NaCl-type scandium monoselenide (-1.5% equibiaxial strain in (111)) was studied in HSE06, where its calculated band gap equals 0.00 eV.